At the r2SCAN meta-GGA level, YMg5Ge (I4/mmm) shows a shear modulus of 27 GPa and a Young's modulus of 69 GPa.

At the r2SCAN meta-GGA level, La2OSeF2 (P63/m) shows a shear modulus of 41 GPa and a Young's modulus of 105 GPa.

According to r2SCAN meta-GGA, AlSbSiO6 (P42nm) has a shear modulus of 159 GPa and a Young's modulus of 394 GPa.

According to r²SCAN+rVV10, Ba2As (P-3m1) has a shear modulus of 4 GPa and a Young's modulus of 12 GPa.

At the r²SCAN+rVV10 level, Ge2S5Sn (No. 92) shows a shear modulus of 17 GPa and a Young's modulus of 44 GPa.

At the r2SCAN meta-GGA level, Fe4Ge2Na (No. 136) shows a shear modulus of 47 GPa and a Young's modulus of 119 GPa.

At the r²SCAN+rVV10 level, Cr2Sn3O8(P2O7)2 (P-1) shows a shear modulus of 24 GPa and a Young's modulus of 60 GPa.

According to r²SCAN+rVV10, BaCu2O4 (No. 62) has a shear modulus of 27 GPa and a Young's modulus of 71 GPa.

According to r²SCAN+rVV10, As6Ca20HgPbSe18Sn6 (No. 157) has a shear modulus of 29 GPa and a Young's modulus of 69 GPa.

At the r2SCAN meta-GGA level, Ag2Al4AsPS4 (No. 26) shows a shear modulus of 26 GPa and a Young's modulus of 69 GPa.

According to r²SCAN+rVV10, Bi3Cu2I2 (No. 166) has a shear modulus of 7 GPa and a Young's modulus of 19 GPa.

At the r2SCAN meta-GGA level, Li4NiO12Sn4 (No. 4) shows a shear modulus of 64 GPa and a Young's modulus of 159 GPa.